Computed values

| Formula | System | Method | Remark | Gibbs energy rise at 25 °C (between the two points that set ωB97M-V's barrier) [kJ/mol] |
|---|---|---|---|---|
| oxidation of the In–As bond in InAs (modeled as the cluster In(OH)₂(H₂O)-AsH₂) by H₂O₂ together with H₃O⁺ in water | nonconcerted oxidation, 3 additional explicit H₂O, 1 M preformed etchant complex | B3LYP-D4/C-PCM | this method missed its lab check; B3LYP-D4 and ωB97M-V disagree, so the saddle may be misplaced; the metal has fewer neighbors than in many solids, so may react far more easily than its film; the metal may hold too few waters; ωB97M-V's barriers on metals are below measured ones | 76.8 |
| the aqueous cleavage of the Si-H bond of Si(GeH3)3-H (a cluster model of SiGe) by F⁻ with NH4⁺ | 3 further explicit waters, etchant at 1 mol/L, its parts already together, associative path | B3LYP-D4/C-PCM | this method missed its lab check | 117.1 |